{"compound": "hexafluoroacetylacetone (enol) adsorbed on Si0.5Ge0.5(100)-(2×1), with one Cl on each dimer atom", "system": "coverage 0.82 per nm², intact", "method": "r2SCAN+rVV10", "remark": "one random arrangement of the alloy", "smallest interatomic distance between non-bonded adsorbate C and surface Cl atoms [angstrom]": 3.31}
{"compound": "CO adsorbed on chlorinated monoclinic HfO2(-111), with 2.3 terminal Cl and 6.9 bridging Cl per nm²", "system": "coverage 0.76 per nm², intact", "method": "r2SCAN+rVV10", "smallest interatomic distance between non-bonded adsorbate C and surface Cl atoms [angstrom]": 3.40, "largest-magnitude change in C-O bond length on adsorption (signed) [angstrom]": -0.001}